DFT results

TbCoGa4Ge (P4/mmm) by r2SCAN -> average vacancy-set energy 0.48 eV
hafnium disilicide (P6₄22) by r2SCAN -> average vacancy-set energy 2.55 eV
Zr₄TaAl₃ (I4/mcm) by r2SCAN -> average vacancy-set energy 2.63 eV
TaNb₂Si₂ (P4/mbm) by r2SCAN -> average vacancy-set energy 1.51 eV
Mn₃Al₄ (Immm) by r2SCAN -> average vacancy-set energy 1.49 eV
L12 NiPt3 (Pm-3m) by r2SCAN -> average vacancy-set energy 1.01 eV
LaPdIn₄ (Cmcm) by r2SCAN -> average vacancy-set energy 0.83 eV
FeCoSi (P3̄m1) by r2SCAN -> average vacancy-set energy 1.10 eV
MnPd₅Si (P4/mmm) by r²SCAN+rVV10 -> average vacancy-set energy 1.60 eV
Sc₂Zn₂Al (Cmmm) by r2SCAN -> average vacancy-set energy 1.53 eV
Co₄Rh (P2₁/m) by r2SCAN -> average vacancy-set energy 1.61 eV
SrNi₂Al₉ (P6/mmm) by r2SCAN -> average vacancy-set energy 0.64 eV
LaFeSi (P4/nmm) by r2SCAN -> average vacancy-set energy 1.75 eV
CoAl₂Si₂ (C2/m) by r2SCAN -> average vacancy-set energy 0.59 eV
CuSn₂Sb₃ (P3̄m1) by r²SCAN+rVV10 -> average vacancy-set energy 0.59 eV
TbFeSi₂ (Cmcm) by r2SCAN -> average vacancy-set energy 1.08 eV
BaAg₂ (P6/mmm) by r2SCAN -> average vacancy-set energy 1.06 eV
TaPdPt₂ (Pmmn) by r2SCAN -> average vacancy-set energy 1.80 eV
Hf₂MnSi₂ (C2/m) by r2SCAN -> average vacancy-set energy 1.84 eV
Ti₃V₂Si₃ (P6₃/mcm) by PBEsol -> average vacancy-set energy 2.78 eV
Sc₃Mo₂Ge₃ (P6₃/mcm) by r2SCAN -> average vacancy-set energy 2.38 eV
Lu₃Th (P6₃/mmc) by r2SCAN -> average vacancy-set energy 2.13 eV
Ti2Rh5Sn (Pbam) by r2SCAN -> average vacancy-set energy 2.02 eV
ThCu₂Zn₉ (I4₁/amd) by r2SCAN -> average vacancy-set energy 1.23 eV
Mn3FeGa4 (P4/mmm) by r2SCAN -> average vacancy-set energy 0.77 eV
Y₃Cu₄Si₄ (Immm) by r2SCAN -> average vacancy-set energy 1.95 eV
Sr₂MgAg₂ (P4/mbm) by r2SCAN -> average vacancy-set energy 0.89 eV
Ca₂Rh₁₂Sb₇ (P6̄) by r2SCAN -> average vacancy-set energy 1.00 eV
MnFeCo₂ (P4/mmm) by r2SCAN -> average vacancy-set energy 2.31 eV
NbSi (Pnma) by r2SCAN -> average vacancy-set energy 0.93 eV
Fe₃Al₈ (C2/c) by r2SCAN -> average vacancy-set energy 1.30 eV
Ho₂Rh₃In (R3̄m) by r2SCAN -> average vacancy-set energy 1.27 eV